Calculated properties

r²SCAN run on amorphous In-Ga-Zn oxide (In:Ga:Zn = 2:1:1), O atom (bonded to 3 In and 1 Ga; 2.43 Å from the defect) at an O vacancy (charge +2; the missing O was bonded to 2 In and 1 Ga; nearest metals In at 2.3 Å, Ga at 2.4 Å, In at 2.4 Å, In at 2.7 Å and Ga at 3.5 Å) (remark: not checked against measurements; a learned potential made the glass; includes a lasting rearrangement of the glass; without the cell's charged background, about 0.2 eV higher per unit of positive charge; with the core hole its sign may differ) finished: initial-state O 1s binding-energy shift (relative to its element's mean in the defect-free film) = 0.04 eV, initial-state O 1s binding-energy shift (relative to the same atom without the defect) = 0.22 eV
ωB97M-V//ωB97X-D3(BJ) run on the gas-phase dissociation SbHF2⁺ (rearranged) → SbF2 + H⁺ (remark: not checked against measurements) finished: dissociation energy at 0 K = 6.92 eV
r2SCAN+rVV10 run on Zr(NEtMe)4 adsorbed on bare Si(100), with buckled dimers (p(2×2)), molecular adsorption, coverage 0.42 nm⁻² (remark: partly dissociated, with a bond stretched by over 18%) finished: shortest bond from adsorbate Zr to surface Si = 2.97 Å, shortest bond from adsorbate N to surface Si = 1.84 Å, largest change in Zr-N bond length on adsorption = 0.380 Å, largest change in C-N bond length on adsorption = 0.047 Å, largest change in C-H bond length on adsorption = -0.014 Å
CCSD(T)//PBE0-D3(BJ) run on gas-phase reaction MoH6 + H2O → MoH5(OH) + H2 (remark: not checked against measurements) finished: reaction enthalpy at 298 K = -151.9 kJ/mol